Computed values

At the PBEsol level, La2PbO5 (Pbam) (remark: doubtful) shows a hole mass (harmonic mean over directions) of 1.799 m_e. At the rVV10 level, ordered W0.8Mo0.2S1.2Te0.8 (Cm) shows a hole mass (harmonic mean over directions) of 1.042 m_e, a shear modulus (Hill average) of 28.70 GPa, a Young's modulus (Hill average) of 71.32 GPa and a Poisson's ratio (Hill average) of 0.242. According to vdW-DF3-opt2, ordered TiRhAs0.25P0.75 (P-43m) has a hole mass (harmonic mean over directions) of 0.601 m_e and an energy of mixing from TiRhAs and TiRhP in the F-43m structure of 3.975 meV/atom. According to HSE06, KClF2 (R-3m) (remark: doubtful) has a hole mass (harmonic mean over directions) of 3.625 m_e. According to HSE12, ordered TlO3Br0.5Cl0.5 (R3m) has a hole mass (harmonic mean over directions) of 1.253 m_e. According to EV93, CsLiCuAgBr4 (C2) has a hole mass (harmonic mean over directions) of 1.575 m_e. At the MS0 level, wurtz-stannite Ag2HgGeS4 (Pmn21) shows a hole mass (harmonic mean over directions) of 0.360 m_e and a median energy of the optical transitions of 5.026 eV. At the HSE06 level, SnBiSe (P3m1) (remark: doubtful: the gap is so narrow that the bands may be inverted) shows a hole mass (harmonic mean over directions) of 0.198 m_e. According to PBEsol, Ca2Ag3AuGe2S4Se4 (P2) (remark: doubtful: it relaxed to a cell whose proportions differ from the given one's by over 8%) has a hole mass (harmonic mean over directions) of 0.482 m_e and an energy of mixing from CaAu2GeS2Se2 and CaAg2GeS2Se2 in the C2 structure of 5.052 meV/atom. According to vdW-DF-C09, ordered LaBiO2I0.5Br1.5 (I4mm) has a hole mass (harmonic mean over directions) of 1.957 m_e. According to r²SCAN, CdZn4Se4Te (R3m) (remark: doubtful: the gap is so narrow that the bands may be inverted) has a hole mass (harmonic mean over directions) of 0.274 m_e. At the PBEsol level, Cd2GaNO2 (Cmc2_1) shows a hole mass (harmonic mean over directions) of 0.979 m_e. According to r²SCAN, Fr2ScAgCl6 (Fm-3m) has a hole mass (harmonic mean over directions) of 0.973 m_e. According to PBEsol, ZnWN2 (P63/mmc) (remark: doubtful: the gap is so narrow that the bands may be inverted) has a hole mass (harmonic mean over directions) of 0.653 m_e. At the HSE06 level, LiCrSe2 (R-3m) shows a hole mass (harmonic mean over directions) of 0.555 m_e and a largest spin moment on one atom of 3.159 μB. According to PBEsol, La2WN4 (Fddd) has a hole mass (harmonic mean over directions) of 1.284 m_e, a shear modulus (Hill average) of 35.92 GPa, a Young's modulus (Hill average) of 98.08 GPa, a Poisson's ratio (Hill average) of 0.365 and a longitudinal speed of sound in a polycrystal of 4.784 km/s. According to PBEsol, ordered AlP0.4As0.2Sb0.4 (Imm2) has a hole mass (harmonic mean over directions) of 0.313 m_e. At the r²SCAN+rVV10 level, a sheet of Ge4SSe3 (P21/m) (3 layers) shows a hole mass (harmonic mean over directions) of 1.530 m_e. According to PBEsol+D3(BJ), LiCdHgGaTe4 (I-4) has a hole mass (harmonic mean over directions) of 0.217 m_e, a shear modulus (Hill average) of 12.92 GPa, a Young's modulus (Hill average) of 35.02 GPa, a highest zone-centre vibration of the computed cell of 353.4 cm⁻¹, an energy of mixing from LiHg2GaTe4 and LiCd2GaTe4 in the I-42m structure of 1.061 meV/atom and a Poisson's ratio (Hill average) of 0.356. At the LDA level, ordered ZrRhSb0.25As0.75 (P-43m) shows a hole mass (harmonic mean over directions) of 0.378 m_e. At the rev-vdW-DF2 level, a sheet of W2S3Te (C2/m) (1 layer) shows a hole mass (harmonic mean over directions) of 0.522 m_e. According to MGGAC, Ga2V2O7 (C2/m) has a hole mass (harmonic mean over directions) of 1.396 m_e and a largest spin moment on one atom of 1.055 μB. At the r²SCAN+D3(BJ) level, InRhF6 (C2/m) (remark: doubtful) shows a hole mass (harmonic mean over directions) of 8.124 m_e. At the r²SCAN level, ordered AgAl0.25Ga0.75S2 (C2) shows a hole mass (harmonic mean over directions) of 0.626 m_e and an energy of mixing from AgGaS2 and AgAlS2 in the I-42d structure of 0.702 meV/atom.